DFT results

1. HfVInC in P6̄m2, no. 187: r²SCAN orbital-resolved DOS at EF for Hf 5d (eV⁻¹ per Hf atom) 0.32, orbital-resolved DOS at EF for V 3d (eV⁻¹ per V atom) 0.75, orbital-resolved DOS at EF for In 5s (eV⁻¹ per In atom) 0.016, orbital-resolved DOS at EF for In 5p (eV⁻¹ per In atom) 0.13, orbital-resolved DOS at EF for C 2p (eV⁻¹ per C atom) 0.045
2. Mg4RhCu in I422: r²SCAN orbital-resolved DOS at EF for Rh 4d (eV⁻¹ per Rh atom) 0.21, orbital-resolved DOS at EF for Cu 3d (eV⁻¹ per Cu atom) 0.021
3. Ta₆Nb₅Sb in Immm, no. 71: r²SCAN orbital-resolved DOS at EF for Ta 5d (eV⁻¹ per Ta atom) 1.04, orbital-resolved DOS at EF for Nb 4d (eV⁻¹ per Nb atom) 0.98, orbital-resolved DOS at EF for Sb 5s (eV⁻¹ per Sb atom) 0.048, orbital-resolved DOS at EF for Sb 5p (eV⁻¹ per Sb atom) 0.20
4. Ba2Sr3Si7 in P-62m: r²SCAN orbital-resolved DOS at EF for Ba 5d (eV⁻¹ per Ba atom) 0.26, orbital-resolved DOS at EF for Sr 4d (eV⁻¹ per Sr atom) 0.25, orbital-resolved DOS at EF for Si 3p (eV⁻¹ per Si atom) 0.14
5. Mg₂₃Al₃₀ in R3̄, no. 148: r²SCAN orbital-resolved DOS at EF for Al 3p (eV⁻¹ per Al atom) 0.33
6. Ta₂Si in I4/mcm, no. 140: r²SCAN orbital-resolved DOS at EF for Ta 5d (eV⁻¹ per Ta atom) 0.60, orbital-resolved DOS at EF for Si 3p (eV⁻¹ per Si atom) 0.053
7. ThAu₂Al₂ in P4/nmm, no. 129: r²SCAN orbital-resolved DOS at EF for Th 6d (eV⁻¹ per Th atom) 0.67, orbital-resolved DOS at EF for Th 5f (eV⁻¹ per Th atom) 0.23, orbital-resolved DOS at EF for Au 5d (eV⁻¹ per Au atom) 0.078, orbital-resolved DOS at EF for Al 3p (eV⁻¹ per Al atom) 0.25
8. In₂Ga₃Sn in C2/c, no. 15: r²SCAN orbital-resolved DOS at EF for In 5s (eV⁻¹ per In atom) 0.12, orbital-resolved DOS at EF for In 5p (eV⁻¹ per In atom) 0.24, orbital-resolved DOS at EF for Ga 4s (eV⁻¹ per Ga atom) 0.096, orbital-resolved DOS at EF for Ga 4p (eV⁻¹ per Ga atom) 0.29, orbital-resolved DOS at EF for Sn 5s (eV⁻¹ per Sn atom) 0.076, orbital-resolved DOS at EF for Sn 5p (eV⁻¹ per Sn atom) 0.40
9. Ni₆Ga₂B in Fm3̄m, no. 225: r²SCAN orbital-resolved DOS at EF for Ni 3d (eV⁻¹ per Ni atom) 0.60, orbital-resolved DOS at EF for Ga 4s (eV⁻¹ per Ga atom) 0.014, orbital-resolved DOS at EF for Ga 4p (eV⁻¹ per Ga atom) 0.35, orbital-resolved DOS at EF for B 2p (eV⁻¹ per B atom) 0.18
10. SmIrGe₂ in Immm, no. 71: r²SCAN orbital-resolved DOS at EF for Sm 5d (eV⁻¹ per Sm atom) 0.41, orbital-resolved DOS at EF for Ir 5d (eV⁻¹ per Ir atom) 0.32, orbital-resolved DOS at EF for Ge 4s (eV⁻¹ per Ge atom) 0.022, orbital-resolved DOS at EF for Ge 4p (eV⁻¹ per Ge atom) 0.20
11. La₂NiC₄ in Ibam, no. 72: r²SCAN orbital-resolved DOS at EF for La 5d (eV⁻¹ per La atom) 0.31, orbital-resolved DOS at EF for La 4f (eV⁻¹ per La atom) 0.063, orbital-resolved DOS at EF for Ni 3d (eV⁻¹ per Ni atom) 0.38, orbital-resolved DOS at EF for C 2p (eV⁻¹ per C atom) 0.14
12. Ru₂GaP in P4/mmm, no. 123: r²SCAN orbital-resolved DOS at EF for Ru 4d (eV⁻¹ per Ru atom) 0.23, orbital-resolved DOS at EF for Ga 4s (eV⁻¹ per Ga atom) 0.024, orbital-resolved DOS at EF for Ga 4p (eV⁻¹ per Ga atom) 0.081, orbital-resolved DOS at EF for P 3p (eV⁻¹ per P atom) 0.071